1. NaBaTa2O6 (space group C2/m), C_O center (site 2 of 2), on 1 of 18 sublattice sites: DFT-r2SCAN a 8.027 Å, b lattice parameter 8.145 Å, c 4.024 Å, average distance from the dopant site to its 2 nearest neighbors 1.981 Å, relative change in volume per atom 0.974 %
2. MnCo2Sn (space group P4/mmm), Ge_Sn center, 25% Ge substitution: DFT-PBEsol a 4.026 Å, c 3.098 Å, average distance from the dopant site to its 14 nearest neighbors 2.665 Å, relative change in volume per atom -2.992 %
3. ZrMo3S8 (space group P-6m2), In_Mo center (site 2 of 2), on 1 of 9 sublattice sites: r²SCAN+D3(BJ) a 3.309 Å, c 24.48 Å, average distance from the dopant site to its 6 nearest neighbors 2.629 Å, relative change in volume per atom 2.270 %
4. ScAuZnAl (space group F-43m): DFT-r2SCAN a 6.459 Å, volumetric mass density 8.242 g/cm³, average nearest-neighbor distance 2.797 Å, shortest interatomic distance d_min 2.797 Å